Within r2SCAN+rVV10, the reaction Si-Si + H2 → Si-H + H-Si of one molecule with one Si-Si bond in SiOₓ (amorphous, x = 1.5, cell formula Si$_{44}$O$_{66}$) (at one 2.36 Å bond picked for a low transition state, with the attacked Si bonded to 2 O and 2 Si, and the leaving Si to 2 O and 2 Si at angles of 97°, 115° and 117° to the bond, with the molecule beside it, before it reacts) (remark: the glass is a bond-switching model) is found to have a r(Si_attacked···Si_leaving) of 2.37 Å, a distance between the attacked Si and the attacking H of the molecule of 2.63 Å, an attacking hydrogen–transferred hydrogen separation of 0.75 Å and a r(leaving Si···transferred H) of 2.88 Å.

Within r2SCAN+rVV10, the reaction Si-Si + CH3OH → Si-OCH3 + H-Si of one molecule with one Si-Si bond in hydrogenated amorphous silicon carbide (SiC:H) with 42% H (modelled as Si40C44H60) (at one 2.38 Å bond picked as typical, with the attacked Si bonded to 3 C and 1 Si, and the leaving Si to 3 C and 1 Si at angles of 97°, 109° and 115° to the bond, in the product) (remark: the glass is a bond-switching model; other bonds change too) is found to have a r(Si_attacked···Si_leaving) of 3.09 Å, a Si···O separation of the attacked centre and the guest molecule's O of 1.72 Å, an O–H distance (O from the molecule, H the transferred atom) of 2.70 Å and a r(leaving Si···transferred H) of 1.54 Å.